DFT results

Crystal; Space group; System; measured; Method; Remark; Result
K6Ag2IBr3; C2, No. 5; -; -; r2SCAN; doubtful; orientationally averaged effective hole mass (harmonic average) 1.756 m_0
NaRbBi2S4; C2; -; -; PBEsol+D3(BJ); -; E_form -0.8 eV atom⁻¹
Rb2SnZn2Te4 (rubidium tin zinc telluride); C2/m, No. 12; -; -; HISS; -; theoretical bandgap energy 1.1 eV
MgCdSnSeS2; Cm, No. 8; -; -; mBEEF; doubtful: it includes the strain energy of another functional's geometry; E_form -0.7 eV atom⁻¹
intermetallic BaMgAu2Sn; I-4m2, No. 119; -; -; HSE06; -; E_form -0.6 eV atom⁻¹
BaHfSb2 (barium hafnium antimonide); R-3m, No. 166; -; -; AM05; -; theoretical bandgap energy 0.0 eV
Sn3S2Se4; P-3m1; -; -; PET-OMAD-S+D3(BJ) (machine-learned potential); doubtful: it relaxed to a cell whose proportions differ from the given one's by over 8%; lowest optical-branch frequency at the BZ center (negative for an imaginary mode) 31.84 cm-1
Mg4SeTe3; Pmn21, No. 31; -; -; HSE06; -; highest phonon frequency at q = 0 for the cell used in the calculation 288.1 cm-1
intermetallic IrPt5Ni3; P31m, No. 157; -; -; TASK; -; "DOS within ~0.2 eV of EF 0.814 states/eV per atom; spin polarization near EF -48.24 %; largest single-site spin moment (m_max) 1.094 Bohr magnetons"
1T-PtS2; P-3m1, No. 164; under +0.75% shear between [1-100] and [0001]; unstrained PtS2 (P-3m1): band gap 0.95 eV (layer-type structure); r²SCAN+D3(BJ); -; theoretical bandgap energy 0.7 eV
BaSr3Sn4O12; P4/mmm; -; -; MACE-MPA-0 (machine-learned potential); -; "single-crystal elastic constant C44 77.59 GPa; νH 0.244; longitudinal sound speed in the polycrystalline material 6.311 km s⁻¹; vt (polycrystal) 3.674 km s⁻¹; Debye temperature derived from elastic moduli 502.6 K"
Li2HgCl3I; P1; -; -; r²SCAN+D3(BJ); -; theoretical minimum vertical band gap 2.901 eV
Hf2Ti3VN6; P-3m1; -; -; HSE06; -; DOS within ~0.4 eV of EF 0.362 states/eV per atom
In2Al5As4Sb3; R3m; -; -; rSCAN; doubtful: it includes the strain energy of another functional's geometry; E_form -0.4 eV atom⁻¹
tetra-auricupride (AuCu); -; +2% [100] uniaxial strain, lateral dimensions fixed; -; HSE06; -; theoretical bandgap energy 0.0 eV
LiKSTe4; I-4, No. 82; -; -; SCAN; -; CBM effective mass 0.51 m_0
In3Al2Sb5; I-4m2; -; -; PBEsol+D3; -; theoretical bandgap energy 0.2 eV
SrAlSi; P4/nmm; -; -; N12; -; DOS within ~0.2 eV of EF 0.636 states/eV per atom
Mg5AsP7; Cm, No. 8; -; -; r2SCAN; -; "theoretical density 2.832 g/cm³; mean NN distance 2.363 Å; a-axis lattice constant 6.472 Å; lattice constant b 11.14 Å; c lattice constant 7.060 Å; angle between the a and c axes of the conventional cell 107.8 degrees"
Cd3Hg2S5 (cadmium mercury sulfide); R3m, No. 160; ε_[0001] = -2%, uniaxial; -; HSE06; without LO-TO splitting; maximum zone-center phonon frequency (no LO-TO splitting) 298 cm-1
RbCaSbI6; P312; +1.5% biaxial strain in the (0001) plane, other dimensions held; -; SG4; without LO-TO splitting; maximum zone-center phonon frequency (no LO-TO splitting) 183 cm-1
YAgP (yttrium silver phosphide); P-6m2, No. 187; -; -; PBEsol; without LO-TO splitting; maximum zone-center phonon frequency (no LO-TO splitting) 318 cm-1
H3F2; P1, No. 1; P = 3 GPa; -; r²SCAN+D3(BJ); without LO-TO splitting; maximum zone-center phonon frequency (no LO-TO splitting) 4436 cm-1
RuSn2; I4/mcm; +0.8% biaxial strain in the (100) plane; -; PET-OMat-S (machine-learned potential); -; lowest optical-branch frequency at the BZ center (negative for an imaginary mode) 80.25 cm-1